Computed values

At the HSE06 ΔSCF on r2SCAN geometries level, a hydrogen–vacancy defect pair (H_i–V_Se) in 2H-WSe2 (space group P63/mmc, No. 194) (2H polytype, at the measured lattice, charge +1, atom: Se with 3 W at 2.51 to 2.53 Å, 4.2 Å from the defect) (remark: such values missed their lab check, which had only other elements) shows a Se 3d BE shift vs. pristine crystal of 0.49 eV.